Computed values

Crystal  Symmetry  System  Method  Remark  Result
monoclinic zirconium(IV) oxide  P2$_{1}$/c  C$_{\mathrm{O}}$–Hf$_{\mathrm{Zr}}$ complex, charge +4, at a 3-fold site of O, C1 symmetry, local vibrational mode: the highest of 3  RPBE at r2SCAN's lattice  its lab check passed, but had no case like this; the structure may be metastable in r2SCAN  vibrational frequency in the harmonic approximation 1275 cm-1
gallium mononitride (GaN)  -  point defect Os$_{\mathrm{Ga}}$, charge 0, spin 1/2, about Cs symmetry, nucleus: N with 3 Ga at 1.92 to 1.96 Å and 1 Os at 2.05 Å, 2.05 Å from the atom with the most spin, mean of 2 alike  DFT-HSE06  -  a$_{iso}$(¹⁴N) 10.1 MHz; nitrogen-14 anisotropic hyperfine parameter (A∥ − a)/2 3.07 MHz; e²Qq/h (¹⁴N) 0.72 MHz; η$_{Q}$ 0.19; N↑ − N↓ in the atom's Voronoi cell 0.059 electrons; spin-up minus spin-down s occupation in the atom's PAW sphere 0.004 electrons
trivalent Ge center back-bonded to two Ge atoms and one O atom near the Ge(001)/HfO$_{2}$ interface  -  0.4 Å into the Ge from interface 2, the lower (001) face of Ge against HfO2, total charge 0, reaction: Ge-H → bare Ge + H on a nearby anion  HSE06 + transition-state theory with a kT/h prefactor  one path at one site in one model; not checked against measurements  log10(k$_{reverse}$ [s⁻¹]) at 125 °C, incl. ZPE 1.2; log10(k$_{reverse}$ [s⁻¹]) at 400 °C, incl. ZPE 6.2
Y,V-codoped polar orthorhombic HfO$_{2}$ (Pca2₁) with 6.25% Y and 6.25% V on the cation sites  -  zero stress, one Hf$_{28}$Y$_{2}$V$_{2}$O$_{64}$ special quasirandom structure (SQS)  DFT-HSE06  -  mean static k value at fixed strain 28.1; static dielectric constant for E ∥ a (long axis), clamped cell 21.7; static dielectric tensor component ε$_{22}$ at constant strain 29.8; polar-axis (c) static dielectric constant, strain-clamped 32.8
N-decorated O vacancy near the interface of amorphous HfO$_{2}$ on amorphous InGa$_{3}$Zn$_{2}$O$_{8}$  -  z = 1.4 Å into amorphous InGa$_{3}$Zn$_{2}$O$_{8}$, with z = 0 at interface 1  DFT-HSE06  one site in one model; a metastable level; the glass itself may hold the carrier; this method missed its lab check  thermodynamic charge-state transition energy (0/-1) measured from the valence band top of amorphous InGa$_{3}$Zn$_{2}$O$_{8}$ 2.01 eV
thermal ALD of HfN on Hf/N-terminated HfN(100) from Hf(N(CH3)2)3Cp, then H2, then NH3  -  doses: 10 Pa for 2 s then 100 Pa for 10 s then 100 Pa for 10 s, with 5 s purges  a mean-field microkinetic model on optB88-vdW//rev-vdW-DF2 (worse than guessing on published processes)  this model missed its lab check; the model lacks some of a nitride's states, so a lack of growth may be false; growth from the precursor alone may be false; the model has no sink for the precursor's carbon, so any that stays limits growth; saturation is unsure, as dense layers rebuild the surface; no growth of HfN; that may be false, as this functional puts deposition too far uphill  net growth per cycle (GPC) of Hf at 100 °C 0.00 atoms/nm²; net growth per cycle (GPC) of N at 100 °C 0.0086 atoms/nm²; net growth per cycle (GPC) of Hf at 400 °C 0.043 atoms/nm²; net growth per cycle (GPC) of N at 400 °C 0.057 atoms/nm²
the aqueous cleavage of the Si-C bond of SiF3-C(SiH3)3 (a cluster model of SiC or SiCO) by F⁻  -  3 further explicit waters, etchant at 1 mol/L, associative path  r2SCAN-D4/SMD//B3LYP-D4  this method missed its lab check; the change with temperature is unreliable; rough, as its top isn't a saddle  log10 of the pseudo-first-order Eyring rate constant per bond in s⁻¹ at 80 °C and 1 mol/L etchant 0.6
In–As bond cleavage in In(OH)$_{2}$(H$_{2}$O)-AsH$_{2}$ (a cluster model of InAs) by HF in aqueous solution  -  no further explicit waters, etchant at 1 mol/L, a path on which the metal first binds the new group  LC-ωPBE-D3(BJ)/SMD//B3LYP-D4  this method missed its lab check; in ωB97M-V/SMD it lies below a neighboring minimum, so is no barrier from that side; includes the metal's uptake of water; the metal may hold too few waters  ΔG(TS3, In–As cleavage) vs. separated reactants at 25 °C 13.3 kJ mol⁻¹
zinc-blende GaP  F-43m  Si on Ga's site next to a vacancy of Ga, charge -2, atom: Si with 4 P at 2.22 to 2.30 Å, part of the defect  HSE06 ΔSCF on r2SCAN geometries  such values missed their lab check; one k-point can split like atoms by about 0.3 eV; the frozen core may make Si's shifts 10 to 20% too large  Si 2p core-level shift with respect to Si_Ga in the +1 charge state -1.07 eV
restructured form of amorphous SiO$_{2}$ with F  -  one impact of a neutral 25 eV Ar atom, normal incidence, aimed 0.1 Å from the highest Si atom, on a line passing 0.89 Å from an F 0.8 Å above the top and 0.10 Å from an Si 0.4 Å below the top, slab at 0 K  r2SCAN molecular dynamics  not checked against measurements; one trajectory, not a mean; a learned potential made the glass  number of lost slab bonds between the atoms that remain, after relaxing 1; number of bonds created between the surviving slab atoms after relaxation 2
polar orthorhombic (Pca21) ZrO2 with Nd on 6.25% of the cation sites and compensating vacancies on 1.56% of the O sites  -  clamped to the polar phase's (001) plane at +2% biaxial strain, in its own lowest orientation, one quasi-random Zr30Nd2O63 cell  DFT-r2SCAN  not checked against measurements  energy referenced to the polar Pca21 film -13.6 meV per formula unit
cubic diamond (carbon)  -  Mg$_{\mathrm{C}}$–C$_{\mathrm{i}}$ complex, charge -1, spin 1/2, about Cs symmetry, nucleus: Mg with 11 C at 1.88 to 2.58 Å, part of the defect, 3.57 Å from the atom with the most spin  DFT-HSE06  -  C$_{Q}$(²⁵Mg) 19.1 MHz; η$_{Q}$ 0.14; N↑ − N↓ in the atom's Voronoi cell 0.001 electrons
4H-carborundum  -  Al$_{\mathrm{Si}}$–O$_{\mathrm{C}}$ complex, global-minimum configuration found for each charge state  DFT-r2SCAN  not checked against measurements  lowest principal value of the defect elastic dipole, q = +1, Fermi energy at the valence-band maximum (expansion positive) -2.0 eV; middle eigenvalue of the elastic dipole tensor, charge state +1, E$_{F}$ at the valence band maximum (positive for lattice expansion) 3.4 eV; highest elastic dipole principal value for the defect with charge +1, Fermi level at the top of the valence band (expansion positive) 3.6 eV
amorphous Ga-Zn oxide (Ga:Zn = 2:1)  -  O atom (bonded to 2 Ga and 1 Zn; 2.61 Å from the defect) at an O vacancy holding one H (charge -1; as H on metal; the missing O was bonded to 3 Ga; nearest metals Ga at 1.6 Å, Ga at 1.7 Å, Ga at 2.2 Å, Zn at 3.3 Å and Ga at 3.5 Å)  HSE06 on r2SCAN geometries  such values missed their lab check; a learned potential made the glass; metals trap two of the electrons  oxygen-17 quadrupolar coupling C_Q 5.79 MHz
aqueous conversion of [Fe(C4H5O6)(H2O)4]⁺ (octahedral, quintet, ligand bound by 1 alcohol OH and 1 carboxyl O, protonated at alcohol O, carboxyl O and coordinated alcohol O) to [Fe(C4H5O6)(H2O)3]⁺ (octahedral, quintet, ligand bound by 1 alcohol OH and 2 carboxyl O, protonated at alcohol O, carboxyl O and coordinated alcohol O)  -  balanced by liquid water; ligand, in any protonation state: L-tartrate  PBE0-D3(BJ)/SMD//B3LYP-D4 with no outer waters  not checked against measurements  standard free energy change ΔG° at 25 °C 7.7 kJ mol⁻¹
CH$_{3}$CN* → CH$_{2}$CN* + H* on the Ni/Si-terminated NiSi(010) surface (lattice parameters b < a < c)  -  -  harmonic transition-state theory on rev-vdW-DF2  this method missed its lab check on barriers  log10 of the rate constant of the forward reaction in s⁻¹ at 200 °C 1.4; log10 of the rate constant of the forward reaction in s⁻¹ at 300 °C 3.2; log10 of the rate constant of the forward reaction in s⁻¹ at 400 °C 4.5; log10 of the reverse rate constant in s⁻¹ at 300 °C, per site at unit coverages 4.8; log10 of the reaction probability per incident gas molecule at 300 °C 0.0
amorphous In-Ga-Zn oxide (In:Ga:Zn = 10:1:1)  -  In atom (with a share of the trapped electrons; neighbours O at 2.05, 2.23, 2.28, 2.41 and 2.53 Å; nearest metal In at 2.75 Å; 2.81 Å from the defect) at an O vacancy holding one H (charge -1; as H on metal; the missing O was bonded to 4 In; nearest metals In at 2.0 Å, In at 2.4 Å, Zn at 2.6 Å, In at 2.8 Å and In at 2.8 Å)  DFT-r2SCAN  a learned potential made the glass; it may ionize in a larger cell; metals trap two of the electrons, and in HSE06 such forms are almost never as stable as charge +1; includes a lasting rearrangement of the glass  change in atomic-sphere s occupancy Δn$_{s}$ (same atom, with the defect minus without) 0.13
bare Rh(111) slab  -  S atom (in CH3S; bonded to C, and to 3 Rh of the surface) of reacted MeSH (split into CH3S (on Rh) and H (on Rh)), surface coverage 1.01 nm⁻²  r2SCAN ΔSCF on r2SCAN+rVV10 geometries  its lab check passed, but had no case like this; other products may be lower  S 2p3/2 core-level binding energy relative to E$_{F}$ (calibrated against one experimental peak) 162.95 eV
interstitial-type O defect near the boundary of non-crystalline Al$_{2}$O$_{3}$ on non-crystalline In$_{3}$GaZn$_{2}$O$_{8}$  -  2.3 Å from interface 1 on the amorphous Al$_{2}$O$_{3}$ side, 2 O neighbours at q = +2, 1 Al, 1 In and 1 Zn neighbours at q = -2  DFT-HSE06  one site in one model; the defect moves or rebonds away from this site; its depth differs with its charge; this method missed its lab check; includes rebonding  mass-weighted displacement ΔQ between charge states 0 and -2 18.8 amu^½ Å
monoclinic (P21/c) Hf0.5Zr0.5O2 with Al on 6.25% of the cation sites and compensating vacancies on 1.56% of the O sites  -  clamped to the polar phase's (001) plane at +1% biaxial strain, in its own lowest orientation, one quasi-random Hf15Zr15Al2O63 cell  r2SCAN+rVV10  not checked against measurements  energy referenced to the polar Pca21 film -32.9 meV per formula unit
Si-C bond-breaking step in the aqueous etch of Si(OH)F$_{2}$-CH$_{3}$ (low-k organosilicate glass cluster model) by two HF  -  3 more waters included explicitly, 1 mol dm⁻³ etchant with its components already associated, proceeds associatively  PBE0-D3(BJ)/SMD//B3LYP-D4  this method missed its lab check; B3LYP-D4 and ωB97M-V disagree, so the saddle may be misplaced  Gibbs energy of activation at 25 °C taken as the largest increase from the reactants or any preceding minimum 150.0 kJ mol⁻¹; log10 of the reaction rate per bond in 1/s from the Eyring equation at 25 °C with the preassociated etchant complex at 1 M -13.5
first transition state in aqueous cleavage of the Ge-Si bond of GeH(SiH$_{3}$)$_{2}$-SiH$_{3}$ (cluster model of SiGe) by OH⁻ with N(CH$_{3}$)$_{4}$⁺  -  3 further explicit waters, etchant at 1 mol/L, its parts already together, direct path with no adduct; at this point: Ge-O forms, Ge-Si breaks and H transfer  B3LYP-D4/C-PCM  -  Ge–Si(leaving group) distance 3.020 angstrom; modulus of the imaginary frequency ω$_{i}$ 61 cm-1; r(Ge–O, forming) 1.958 angstrom; entering group–reaction centre–leaving group angle 178 degrees
the gas-phase protolysis PtF6 + HI → PtF5I + HF  -  -  ωB97X-D3(BJ)  -  TS entropy for step 2 of 2 at 298 K and 1 bar relative to the separated reactants, triplet path -100.3 J/(mol K); ZPE(TS) − ZPE(reactants), triplet path, step 2 of 2, reactants at infinite separation 8.9 kJ mol⁻¹
bare α-Al$_{2}$O$_{3}$(1-102) slab  -  etch step CH2F2(g) → CH2F (on 1 Al and 1 O) + F (on 1 Al) (CH2F2 breaking its C-F bond), simulation box with 1.22 nm² in-plane area  r2SCAN+rVV10  -  scissile F–C bond length in the transition structure 2.04 angstrom; lower bound on the magnitude of the TS imaginary frequency 257 cm-1
InGaZnO$_{4}$ (amorphous, low density, 4.75 g/cm³)  -  In atom (bonded to 5 O; 3.94 Å from the defect) at an O vacancy holding one H (charge -1; as H on metal; the missing O was bonded to 2 In, 1 Ga and 1 Zn; nearest metals In at 1.7 Å, Ga at 2.0 Å, In at 2.4 Å, Zn at 2.7 Å and Zn at 3.4 Å)  LAK on r2SCAN geometries  such values missed their lab check, which had only other elements; a learned potential made the glass; it may ionize in a larger cell; metals trap two of the electrons, and in HSE06 such forms are almost never as stable as charge +1  ¹¹⁵In quadrupole coupling C_Q (eQV_zz/h) -199 MHz
gaseous WHF3  -  name: trifluorohydridotungsten  G0W0@ωB97X-D3(BJ)//ωB97X-D3(BJ)  not checked against measurements  electron binding energy of occupied level 1, numbered downward from the highest with degenerate levels taken together 9.0 eV; electron binding energy of occupied level 2, numbered downward from the highest with degenerate levels taken together 12.7 eV; electron binding energy of occupied level 3, numbered downward from the highest with degenerate levels taken together 13.2 eV; electron binding energy of occupied level 4, numbered downward from the highest with degenerate levels taken together 15.5 eV; electron binding energy of occupied level 5, numbered downward from the highest with degenerate levels taken together 15.8 eV; electron binding energy of occupied level 6, numbered downward from the highest with degenerate levels taken together 16.4 eV
substitutional W on the Al site at the NiAl(110)/Ru(0001) coincidence interface  -  substitutional solute, most open Al site, 0.93 nm² of interface per solute atom, 8:15 commensurate surface cells, in-plane rotation 30°, ruthenium strained -0.2% and -2.2%  DFT-r2SCAN  not checked against measurements; an idealized interface, with no sites tried inside the Ru  bulk-to-segregation-site energy difference for the solute, substitutional in bulk NiAl as reference (negative = exothermic segregation) -0.70 eV
zinc telluride (ZnTe)  -  point defect C$_{\mathrm{Te}}$, charge state -2, free-carrier scattering neglected  HSE06 (partly with r2SCAN force constants) + T-matrix and Boltzmann transport  the same calculation in r2SCAN missed its lab check on dopants that give free carriers; the defect's scattering is probably a little low  lattice contribution to the thermal conductivity at 300 K with 1 × 10¹⁷ defects per cm³ 17.9 W/(m·K); 300 K lattice thermal conductivity at a defect density of 1E18 cm-3 17.8 W/(m·K); lattice heat conductivity for 1 × 10¹⁹ defects per cubic centimeter at 300 K 16.7 W/(m·K); κ$_{latt}$(300 K) at a defect concentration of 1×10²⁰ cm⁻³ 11.6 W/(m·K); phonon thermal conductivity at 300 K and a defect density of 1 × 10²¹ cm⁻³ 4.51 W/(m·K)
gaseous Cu(nacnac)(CO)  -  name: carbonyl(N,N'-dimethyl-2,4-pentanediiminato)copper  binary-encounter-Bethe (BEB) theory on G0W0 levels//ωB97X-D3(BJ)  not checked against measurements  k$_{ion}$ (Maxwellian electrons, k$_{BT}$ = 2 eV) 1.4e-15 m³/s; k$_{ion}$ (Maxwellian electrons, k$_{BT}$ = 3 eV) 8e-15 m³/s; k$_{ion}$ (Maxwellian electrons, k$_{BT}$ = 5 eV) 4.2e-14 m³/s; k$_{ion}$ (Maxwellian electrons, k$_{BT}$ = 10 eV) 2e-13 m³/s
the gas-phase dissociation GeH3(SMe)⁺ → GeH3 + SMe⁺ (rearranged)  -  -  ωB97M-V//ωB97X-D3(BJ)  not checked against measurements  energy change on dissociation at 0 K 2.27 eV
reaction 2 Ni(iPr-dad)2(g) + 3 Al(CH3)3(g) → Ni2Al3(s) + 11 CH3CCH(g) + 8 HCN(g) + 39/2 H2(g)  -  iPr-dad: 1,4-diisopropyl-1,4-diazabutadiene  ωB97M-V with measured sublimation enthalpies and rev-vdW-DF2's formation energy of the solid  this method missed its lab check  enthalpy change of the reaction at 298 K 32.14 eV
pristine (001) facet of m-HfO$_{2}$  -  surface Hf atom (bonded to 6 O; 0.9 Å below the adsorbate-free surface's top heavy atom) beside intact adsorbed hexafluorobutadiene, surface coverage 0.95 nm⁻²  HSE06 ΔSCF on r2SCAN+rVV10 geometries  its lab check passed, but had no case like this; the surface is metastable, as it has a lower form; at best metastable, as a reacted form is lower; a bond of the surface opens; less sure for a transition metal in a compound  binding energy offset of the hafnium 4f7/2 photoemission peak from the substrate's own peak 0.04 eV